Computed values

HfOsSb (space group #216), (100) surface; r²SCAN; WF: 3.79 eV